First-principles data

1. bcc W(110)/La2Pd2O5(100) interface: r2SCAN+rVV10 with HSE06 band edges (remark: this method failed a lab check: a barrier's change between two metals on one substrate) electron injection barrier 0.629 eV, hole injection barrier 2.23 eV